First-principles data

crystal & space group & system & method & remark & result \\
\hline
IrO2 & P42/mnm & - & PBEsol & - & density of states within about 0.4 eV of the Fermi level 0.463 states/eV per atom \\
ζ-Fe2N-type W2C & - & Mo_W, substitution level 1/16 & r²SCAN & - & density of states within about 0.4 eV of the Fermi level 0.465 states/eV per atom \\
Ti2NbSn & #225 & As_Sn, substitution level 1/8 & PBEsol & - & density of states within about 0.4 eV of the Fermi level 0.739 states/eV per atom \\
TiSi2 & #153 & Ir_Ti, substitution level 1/9 & rMS-RPBEl & - & density of states within about 0.4 eV of the Fermi level 0.348 states/eV per atom \\
Ag2SnSbTe4 & P2/m & - & PBEsol & - & density of states within about 0.4 eV of the Fermi level 0.327 states/eV per atom \\
RhMn3Te8 & - & Rh_Mn^{0} in a sheet, supercell size: 36 atoms & r²SCAN & - & density of states within about 0.4 eV of the Fermi level 0.306 states/eV per atom; spin polarisation near the Fermi level 35.56 %; net spin moment of the cell 22.96 μB; largest spin moment on one atom 3.181 μB \\
Sc4MoAl3 & #139 & Sc_Al^{0} (8-fold site), supercell size: 32 atoms & r²SCAN+SOC & - & density of states within about 0.4 eV of the Fermi level 0.593 states/eV per atom \\
PdGeTe & #198 & Pd_Ge^{0}, supercell size: 24 atoms & PBEsol & - & density of states within about 0.4 eV of the Fermi level 0.377 states/eV per atom \\
BaLaAl2Ge2 & #164 & Ga_Al, substitution level 1/8 & vdW-DF3-opt1 & - & density of states within about 0.4 eV of the Fermi level 0.445 states/eV per atom \\
In6P2As3Sb & P3m1 & Sn substituting for P (site 1 of 2), 1 in 6 & HSEsol & - & density of states within about 0.4 eV of the Fermi level 0.380 states/eV per atom \\
MoSi2-type Au2Al & I4/mmm & Cu substituting for Al, 1 in 9 & r²SCAN & - & density of states within about 0.4 eV of the Fermi level 0.233 states/eV per atom \\
Hf3FeN & #63 & Ga_Fe, substitution level 1/6 & r²SCAN+rVV10 & - & density of states within about 0.4 eV of the Fermi level 0.548 states/eV per atom \\
TiCu2Al & #10 & Al_Cu^{0} (next to 4 Al, 6 Cu and 2 Ti), supercell size: 36 atoms & PBEsol & - & density of states within about 0.4 eV of the Fermi level 0.799 states/eV per atom \\
HfZrAsP & #187 & Hf_Zr^{0}, supercell size: 32 atoms & r²SCAN+SOC & - & density of states within about 0.4 eV of the Fermi level 0.271 states/eV per atom \\
Sc6Sn2O & #164 & - & SCAN & - & density of states within about 0.4 eV of the Fermi level 1.040 states/eV per atom \\
TaB2 & #164 & Ba_Ta, substitution level 1/18 & r²SCAN+SOC & - & density of states within about 0.4 eV of the Fermi level 0.294 states/eV per atom \\
PdIn & #221 & Mo_In, substitution level 1/16 & PBEsol & - & density of states within about 0.4 eV of the Fermi level 0.424 states/eV per atom; spin polarisation near the Fermi level -2.91 %; net spin moment of the cell 2.937 μB; largest spin moment on one atom 1.963 μB \\
MoN & #194 & - & optB88-vdW & doubtful: the average over energy may be far from the value at the Fermi level itself, and can even change the other way & density of states within about 0.4 eV of the Fermi level 0.418 states/eV per atom \\
Co2HfSi2 & #139 & - & r²SCAN+rVV10 & - & density of states within about 0.4 eV of the Fermi level 0.468 states/eV per atom \\
AgCuTl2Cl6 & #139 & Ge_Tl, substitution level 1/8 & r²SCAN & - & density of states within about 0.4 eV of the Fermi level 0.240 states/eV per atom \\
MgPt4Ni2Pd2 & #44 & - & HSE06 & - & density of states within about 0.4 eV of the Fermi level 0.395 states/eV per atom; spin polarisation near the Fermi level -14.21 %; largest spin moment on one atom 1.448 μB \\
EuFe4P12 & #204 & Cr_Fe, substitution level 1/8 & r²SCAN & - & density of states within about 0.4 eV of the Fermi level 0.409 states/eV per atom; spin polarisation near the Fermi level 44.16 %; net spin moment of the cell 14.89 μB; largest spin moment on one atom 6.332 μB \\
Ti5Ta3C4 & #160 & v_Ti^{0} (site 3 of 3), supercell size: 24 atoms & r²SCAN+SOC & doubtful: the average over energy may be far from the value at the Fermi level itself, and can even change the other way & density of states within about 0.4 eV of the Fermi level 0.562 states/eV per atom \\
GaGe2Sb & #122 & Li_i^{0}, supercell size: 32 atoms & HSE06 & - & density of states within about 0.4 eV of the Fermi level 0.189 states/eV per atom \\
Ta3W & #166 & W_Ta^{0}, supercell size: 32 atoms & r²SCAN & - & density of states within about 0.4 eV of the Fermi level 1.012 states/eV per atom \\
LaAu3Ge & #1 & - & r²SCAN & - & density of states within about 0.4 eV of the Fermi level 0.411 states/eV per atom \\
GdPd2Ga2Si & Cmmm & - & optB88-vdW+U & - & density of states within about 0.4 eV of the Fermi level 0.295 states/eV per atom; spin polarisation near the Fermi level -1.64 %; largest spin moment on one atom 6.900 μB \\
Hf3Zr4TiN8 & #166 & B_N (next to 3 Hf and 3 Zr), substitution level 1/16 & HSE06 & - & density of states within about 0.4 eV of the Fermi level 0.275 states/eV per atom \\
Zr2InS4 & #10 & v_S^{0} (site 1 of 2), supercell size: 28 atoms & PBEsol & - & density of states within about 0.4 eV of the Fermi level 0.392 states/eV per atom \\
La26As13Te12Br & R3 & - & PBEsol & - & density of states within about 0.4 eV of the Fermi level 0.512 states/eV per atom \\
RuNbO4 & #166 & v_Nb^{0}, supercell size: 24 atoms & MS-B86bl & - & density of states within about 0.4 eV of the Fermi level 0.152 states/eV per atom \\
IrRhIn2 & P4/mmm & - & r²SCAN+SOC & - & density of states within about 0.4 eV of the Fermi level 0.411 states/eV per atom \\